DFT results

La3AuO6 (space group P2/m), at 300 K by DFT (r2SCAN) => frequency below which phonons contribute 50% of κ_L 71 cm-1, frequency below which phonons contribute 90% of κ_L 385 cm-1
strontium gallium tantalate (space group I4/m, no. 87), at 300 K by DFT (r2SCAN) => frequency below which phonons contribute 50% of κ_L 163 cm-1, frequency below which phonons contribute 90% of κ_L 384 cm-1
AgP2O6 (space group Cmcm, no. 63), at 600 K by DFT (r2SCAN) => frequency below which phonons contribute 50% of κ_L 126 cm-1, frequency below which phonons contribute 90% of κ_L 541 cm-1
SrAl2O(BO3)2 (space group R-3c, no. 167), at 300 K by DFT (r2SCAN) => frequency below which phonons contribute 50% of κ_L 83 cm-1, frequency below which phonons contribute 90% of κ_L 292 cm-1
Fe2SiO4 (space group R-3), at 600 K by r²SCAN+U => frequency below which phonons contribute 50% of κ_L 101 cm-1, frequency below which phonons contribute 90% of κ_L 282 cm-1
SnV4O12 (space group C2, no. 5), at 300 K by DFT (r2SCAN) => frequency below which phonons contribute 50% of κ_L 48 cm-1
Cu3VO6 (space group Cmc21), at 300 K by DFT (r2SCAN) => frequency below which phonons contribute 90% of κ_L 256 cm-1
calcite CaCO3 (space group R-3c), at 300 K by DFT (r2SCAN) => frequency below which phonons contribute 50% of κ_L 92 cm-1, frequency below which phonons contribute 90% of κ_L 243 cm-1
NZP-type calcium zirconium phosphate, at 300 K by DFT (r2SCAN) => frequency below which phonons contribute 50% of κ_L 60 cm-1, frequency below which phonons contribute 90% of κ_L 213 cm-1
Rb2Ni(H2P2O7)2·2H2O (space group P-1, no. 2), at 300 K by r²SCAN+U => frequency below which phonons contribute 90% of κ_L 202 cm-1
ErAG (erbium aluminum garnet), at 600 K by DFT (r2SCAN) => frequency below which phonons contribute 50% of κ_L 55 cm-1, frequency below which phonons contribute 90% of κ_L 209 cm-1
Ba2CaWN4 (space group Fddd, no. 70), at 300 K by DFT (r2SCAN) => frequency below which phonons contribute 50% of κ_L 55 cm-1
kieserite-type MnSeO4·H2O, at 300 K by r²SCAN+U => frequency below which phonons contribute 90% of κ_L 173 cm-1
LiBaBO3 (space group P21/c, no. 14), at 300 K by DFT (r2SCAN) => frequency below which phonons contribute 90% of κ_L 138 cm-1
Ho3Ga5O12 (space group Ia-3d), at 600 K by DFT (r2SCAN) => frequency below which phonons contribute 50% of κ_L 46 cm-1, frequency below which phonons contribute 90% of κ_L 92 cm-1
MgSe2O7 (space group P-1, no. 2), at 300 K by DFT (r2SCAN) => frequency below which phonons contribute 50% of κ_L 49 cm-1, frequency below which phonons contribute 90% of κ_L 228 cm-1
strontium dodecahydro-closo-dodecaborate (space group P31c, no. 159), at 300 K by DFT (r2SCAN) => frequency below which phonons contribute 50% of κ_L 52 cm-1, frequency below which phonons contribute 90% of κ_L 86 cm-1
Sr6Al7O16 (space group I-43d), at 600 K by DFT (r2SCAN) => frequency below which phonons contribute 50% of κ_L 42 cm-1, frequency below which phonons contribute 90% of κ_L 77 cm-1